Calculated properties

formula; system; method; remark; result
bare (111) face of copper; "reaction Ru(acac)3 → C15H20O6Ru* + H* (by C-H scission; Ru(acac)3 = tris(acetylacetonato)ruthenium), surface cell area 1.48 nm²"; RPBE//r²SCAN+rVV10; r2SCAN+rVV10 missed its lab check on barriers; transition-state energy (relative to the separated reactants) 3.61 eV
bare Mo(110); "reaction MoO2Cl2 → MoO2Cl* + Cl* at a full inhibitor layer of (dimethylamino)dimethyl(3,3,3-trifluoropropyl)silane (bound by SiMe2(C2H4CF3)(NMe2) → SiC7H15NF3* + ½ H2; 2.0 per nm²), 1.54 nm² cell, gas at 10 Pa"; transition-state theory on optB88-vdW//r²SCAN+rVV10; "not checked against measurements; an upper limit; the inhibitors move aside, over an unknown barrier; with estimated vibrations"; log10 of the reaction probability per collision (400 °C) 0.0
bare W(110); "reaction [C6H5N]H* + MoOCl4 → [C6H5N]MoCl4(OH)* at a full inhibitor layer of aniline (bound by aniline → C6H6N* + ½ H2; 2.7 per nm²), 1.48 nm² cell, gas at 10 Pa"; transition-state theory on optB88-vdW//r²SCAN+rVV10; "not checked against measurements; the product can fall back, so it assumes a further step that takes 1 s; with estimated vibrations"; "log10 of the net rate per site in s⁻¹, ignoring competing reactions (250 °C) -6.6; log10 of the net rate per site in s⁻¹, ignoring competing reactions (400 °C) -5.2; log10 of the net rate per site in s⁻¹, ignoring competing reactions (550 °C) -4.2"
amorphous Al2O3 with 7.2 OH per nm²; "reaction MoF6 → MoF5* + F* at a full inhibitor layer of ethanol (bound by EtOH + OH* → C2H5O* + H2O; 5.4 per nm²), less one molecule per cell,, 1.11 nm² cell"; r²SCAN+rVV10; "not checked against measurements; one patch of a glass that a learned potential made; the inhibitors move aside, over an unknown barrier; the slab has a lower form"; shift of the transition-state energy by the inhibitor (inhibited less uninhibited surface, each at its best site) 1.40 eV
bare (0001) face of ruthenium; "H2 adsorbed on a full inhibitor layer of N,N-dimethylaniline (bound by PhNMe2 → C8H10N* + ½ H2; 1.9 per nm²), surface cell area 1.57 nm²"; optB88-vdW//r²SCAN+rVV10; r2SCAN+rVV10 missed its lab check on layers' densities and losses; molecular adsorption energy (negative if bound) -0.12 eV
wurtzite-structure (B4) CoO(0001) with 5.7 bridging OH per nm², standing in for the native oxide of cobalt; "reaction MoCl5 → MoCl4* + Cl* at a full inhibitor layer of butanethiol (bound by BuSH + OH* → C4H9S* + H2O; 5.7 per nm²), 1.40 nm² surface unit cell, gas-phase pressure of 10 Pa"; transition-state theory on r²SCAN+rVV10; "not checked against measurements; a higher saddle may lie on the way; a surface atom is drawn up, over an unknown barrier; from a constrained structure, not a true saddle; its electronic state is in doubt; other bonds change too; the inhibitors move aside, over an unknown barrier; the product can fall back, so it assumes a further step that takes 1 s; the top is only an upper limit; the top may be a constrained point on the way into the layer; with estimated vibrations"; "log10 of the net rate per site in s⁻¹, ignoring competing reactions (250 °C) -14.2; log10 of the net rate per site in s⁻¹, ignoring competing reactions (400 °C) -11.1"
Co(0001), with a full layer of H in fcc hollows versus methylated amorphous SiO2 (a model of SiOCH), with 2.8 Si-CH3 and 1.4 OH per nm²; initial uptake of bis(ethylcyclopentadienyl)ruthenium with no inhibitor, precursor gas at 10 Pa; transition-state theory on optB88-vdW//r²SCAN+rVV10 (no better than guessing on published processes); "r2SCAN+rVV10 missed its lab check on sticking probabilities; first steps on ideal surfaces, not a film's selectivity; one patch of a glass that a learned potential made; the limits are for a further step that takes 1 s or no time; the slab may have a lower form; this approach missed its lab check on selectivity; uptake on H-covered Co may be too high; uptake on SiOCH may be too high"; "lower limit of log10 of the uptake rate on H-covered Co over that on SiOCH (150 °C) -1.3; upper limit of log10 of the uptake rate on H-covered Co over that on SiOCH (150 °C) 18.1"
a-HfO2 slab with 6.7 surface OH per nm²; "reaction [C6H6O3P]* + HfCl4 → Cl* + [C6H6O3P]HfCl3* at a full inhibitor layer of phenylphosphonic acid (bound by PhPO3H2 + OH* → PC6H5O3* + H* + H2O; 3.3 per nm²), surface cell area 1.19 nm²"; rev-vdW-DF2//r²SCAN+rVV10; "not checked against measurements; one patch of a glass that a learned potential made; the top may be a constrained point on the way into the layer; the top of the way in, as none of the reaction's own was located"; transition-state energy (relative to the separated reactants) -0.30 eV